| compound | symmetry | method | remark | total magnetic moment per atom [Bohr magnetons per atom] |
|---|---|---|---|---|
| LaCuSe₂ | #14 | r2SCAN meta-GGA | - | 0.00 |
| Ba₂Ni(OH)₆ | #14 | r2SCAN+U | - | 0.00 |
| ZrNb3 | Immm | r2SCAN meta-GGA | - | 0.00 |
| Ca₂Au₃In₄Si₂ | #65 | r2SCAN meta-GGA | - | 0.00 |
| SrCu₄Si | #187 | r2SCAN meta-GGA | - | 0.00 |
| Nd₃AlS₆ | #36 | HSE06+D3 | 4f moments left out | 0.00 |
| Cs₂PdAg₂ | #166 | r2SCAN meta-GGA | the magnetic order is undecided | 0.06 |
| Fe₄Zn | #166 | r2SCAN meta-GGA | - | 2.06 |
| BiInS2 | P21/m | r2SCAN meta-GGA | - | 0.00 |
| Ca₃PdSi₃ | #12 | r2SCAN meta-GGA | - | 0.00 |
| tetragonal zinc diphosphide | - | r2SCAN+rVV10 | - | 0.00 |
| Zr3TiO8 | P-43m | r2SCAN meta-GGA | - | 0.00 |